We ran PET-OMat-S (machine-learned potential) on Fe3PdB2 (No. 42) and found that its highest Γ-point phonon frequency of the simulation cell is 493.0 cm-1.